Simulation summary

r2SCAN on HSE06 geometries run on 4H-CSi, Si-site P next to a C interstitial, 4H polytype, charge 0, spin 1/2, on the hexagonal site of Si, about Cs symmetry, nucleus: C with 1 C at 1.40 Å and 3 Si at 1.83 to 1.88 Å, 1.4 Å from the atom with the most spin (remark: in a test radical the isotropic part was over 25% off the all-electron value) finished: ¹³C Fermi contact term a = 3.82 MHz, b(¹³C) (where A∥ = a + 2b) = 11.8 MHz
r2SCAN on HSE06 geometries run on cubic diamond (C), O–vacancy pair, charge -1, spin 3/2, about Cs symmetry, nucleus: C with 4 C at 1.53 to 1.55 Å, 2.34 Å from the atom with the most spin, mean of 2 alike (remark: the ground state is unsure; in a test radical the isotropic part was over 25% off the all-electron value) finished: ¹³C Fermi contact term a = 15.0 MHz, b(¹³C) (where A∥ = a + 2b) = 1.47 MHz